Relaxed structures from a DFT study of these cases:
- Cu in place of one Si atom in the top plane of the Si/Ti-terminated Ti5Si3(0001) surface
- Cu in place of one Si atom 2.6 Å below the Si/Ti-terminated Ti5Si3(0001) surface
- Cu in place of one Si atom 5.1 Å below the Si/Ti-terminated Ti5Si3(0001) surface

They can include metastable forms, forms that only their symmetry keeps from distorting, and reference structures, such as a clean host or a free molecule. Many lattices were held, and may come from another functional. Learned potentials proposed many of the starting structures, and made any amorphous part.

A slab (1 Cu, 17 Si and 28 Ti atoms), relaxed in rev-vdW-DF2 with the first 16 atoms held:
46
Lattice="7.4436 0 0 -3.7218 6.4463 0 0 0 26.3" pbc="T T F"
Si 2.915 0 5.5
Ti 5.585 0 5.5
Ti 0.929 1.609 5.5
Si -1.458 2.524 5.5
Si 2.264 3.922 5.5
Ti -2.793 4.837 5.5
Ti 3.722 2.149 6.776
Ti 0 4.298 6.776
Ti 1.858 0 8.052
Si 4.529 0 8.052
Ti -0.929 1.609 8.052
Si 1.458 2.524 8.052
Si -2.264 3.922 8.052
Ti 2.793 4.837 8.052
Ti 3.722 2.149 9.328
Ti 0 4.298 9.328
Si 2.924 0 10.607
Ti 0.923 1.597 10.6
Si -1.461 2.53 10.599
Si 2.26 3.914 10.607
Ti -2.799 4.849 10.612
Ti 1.877 6.445 10.6
Ti 3.725 2.149 11.877
Ti -0.002 4.295 11.877
Ti -0.923 1.599 13.139
Si 1.462 2.527 13.142
Si 0.802 6.444 13.142
Si -2.26 3.915 13.167
Ti 2.794 4.838 13.166
Ti -1.865 6.446 13.166
Ti 3.721 2.141 14.443
Ti 0.007 4.294 14.443
Ti 0.935 1.576 15.645
Ti 1.89 6.424 15.645
Si -1.454 2.518 15.687
Ti -2.816 4.878 15.717
Si 2.244 3.883 15.751
Si -0.764 6.444 15.751
Ti 3.813 2.199 17.123
Ti -0.089 4.243 17.123
Ti -0.792 1.372 17.999
Ti 1.803 0.029 18.09
Ti 2.795 4.899 18.09
Si 1.506 2.55 18.191
Si 0.76 6.417 18.19
Cu -2.219 3.843 18.347

A slab (1 Cu, 17 Si and 28 Ti atoms), relaxed in rev-vdW-DF2 with the first 16 atoms held:
46
Lattice="7.4436 0 0 -3.7218 6.4463 0 0 0 26.3" pbc="T T F"
Si 2.915 0 5.5
Ti 5.585 0 5.5
Ti 0.929 1.609 5.5
Si -1.458 2.524 5.5
Si 2.264 3.922 5.5
Ti -2.793 4.837 5.5
Ti 3.722 2.149 6.776
Ti 0 4.298 6.776
Ti 1.858 0 8.052
Si 4.529 0 8.052
Ti -0.929 1.609 8.052
Si 1.458 2.524 8.052
Si -2.264 3.922 8.052
Ti 2.793 4.837 8.052
Ti 3.722 2.149 9.328
Ti 0 4.298 9.328
Si 2.921 0 10.598
Ti 5.599 0 10.605
Ti 0.923 1.599 10.605
Si -1.46 2.529 10.599
Si 2.262 3.917 10.599
Ti -2.799 4.847 10.605
Ti 3.725 2.15 11.878
Ti 0.003 4.297 11.878
Ti 1.846 0 13.132
Ti 6.518 1.592 13.139
Ti 2.796 4.854 13.139
Si 4.513 0 13.18
Si 1.461 2.526 13.179
Si -2.261 3.92 13.179
Ti 3.716 2.119 14.44
Ti -0.005 4.327 14.44
Ti 5.677 0 15.647
Cu 3.019 0 15.696
Ti 0.914 1.579 15.7
Si -1.462 2.552 15.676
Si 2.259 3.894 15.677
Ti -2.808 4.867 15.7
Ti 3.778 2.224 17.182
Ti 0.055 4.222 17.182
Ti 1.967 0 17.967
Ti -0.884 1.592 18.06
Ti 2.838 4.854 18.061
Si 4.595 0 18.168
Si 1.495 2.464 18.314
Si -2.227 3.982 18.315

A slab (1 Cu, 17 Si and 28 Ti atoms), relaxed in rev-vdW-DF2 with the first 16 atoms held:
46
Lattice="7.4436 0 0 -3.7218 6.4463 0 0 0 26.3" pbc="T T F"
Si 2.915 0 5.5
Ti 5.585 0 5.5
Ti 0.929 1.609 5.5
Si -1.458 2.524 5.5
Si 2.264 3.922 5.5
Ti -2.793 4.837 5.5
Ti 3.722 2.149 6.776
Ti 0 4.298 6.776
Ti 1.858 0 8.052
Si 4.529 0 8.052
Ti -0.929 1.609 8.052
Si 1.458 2.524 8.052
Si -2.264 3.922 8.052
Ti 2.793 4.837 8.052
Ti 3.722 2.149 9.328
Ti 0 4.298 9.328
Si 2.915 0 10.61
Ti 5.61 0.004 10.586
Ti 0.914 1.59 10.586
Si -1.46 2.529 10.628
Si 2.264 3.922 10.61
Ti -2.8 4.85 10.613
Ti 3.731 2.156 11.867
Ti -0.011 4.293 11.867
Si 4.516 0.003 13.144
Si 1.461 2.537 13.144
Ti 1.828 0.008 13.159
Ti -0.897 1.553 13.153
Cu -2.252 3.9 13.176
Ti 2.801 4.867 13.159
Ti 3.718 2.153 14.425
Ti -0.002 4.303 14.425
Si -1.475 2.554 15.648
Si 2.94 0 15.691
Ti 5.616 0.005 15.697
Ti 0.909 1.585 15.697
Si 2.252 3.9 15.692
Ti -2.813 4.871 15.714
Ti 3.738 2.16 17.155
Ti -0.019 4.289 17.155
Ti 1.888 0 18.083
Ti -0.941 1.629 18.061
Ti 2.777 4.811 18.083
Si 1.439 2.49 18.27
Si -2.289 3.964 18.315
Si 0.845 6.445 18.271
